{"formula": "K3TlBr4", "sg": "Pm-3m", "xc": "DFT (PBEsol)", "mean electron effective mass [m_e]": 0.38}
{"formula": "RbAlIn2I6", "sg": "R3", "xc": "DFT (PBEsol)", "mean electron effective mass [m_e]": 1.60}
{"formula": "Al2S2Se", "sg": "I41md", "xc": "AK13", "mean electron effective mass [m_e]": 0.54}
{"formula": "Mg2BN2Cl", "sg": "C2/c", "xc": "WC", "mean electron effective mass [m_e]": 0.37}
{"formula": "SnSiS2Te2", "sg": "P21", "xc": "HSE06+D3(BJ)", "mean electron effective mass [m_e]": 0.97}
{"formula": "Al2Sn3SiO11", "sg": "P1", "xc": "rVV10", "mean electron effective mass [m_e]": 0.36}
{"formula": "Sc4In2AlN7", "sg": "R3m", "xc": "DFT (PBEsol)", "mean electron effective mass [m_e]": 0.47}
{"formula": "BaPdF6", "sg": "Fm-3m", "xc": "DFT-LDA", "remark": "doubtful", "mean electron effective mass [m_e]": 1.19}
{"formula": "SrCaNI", "sg": "P63mc", "xc": "v2-sregTM", "mean electron effective mass [m_e]": 0.71}
{"formula": "Hg2Cd3SSe4", "sg": "Imm2", "xc": "r2SCAN meta-GGA", "remark": "doubtful: the gap is so narrow that the bands may be inverted", "mean electron effective mass [m_e]": 0.04}
{"formula": "Cs2NaIrCl6", "sg": "Fm-3m", "xc": "WC", "mean electron effective mass [m_e]": 0.66}
{"formula": "Rb3K3Hg3TeSe2", "sg": "Imm2", "xc": "r2SCAN meta-GGA", "remark": "doubtful", "mean electron effective mass [m_e]": 0.46}
{"formula": "Cs2RbAuC4N4", "sg": "Cc", "xc": "HSE06 hybrid DFT", "mean electron effective mass [m_e]": 1.27}
{"formula": "SrPdO3", "sg": "C2/m", "xc": "r2SCAN meta-GGA", "remark": "doubtful", "mean electron effective mass [m_e]": 1.44}
{"formula": "CaMgHfZrN4", "sg": "P2/m", "xc": "MS-PBEl", "remark": "doubtful", "mean electron effective mass [m_e]": 0.32}
{"formula": "KNaTe", "sg": "P-62m", "xc": "BEEF-vdW", "mean electron effective mass [m_e]": 0.21}